According to optB88-vdW, ordered Cd0.5Hg0.5Te (space group P-4m2, tetragonal) has a mixing enthalpy with respect to F-43m CdTe and F-43m HgTe of 2.790 meV per atom.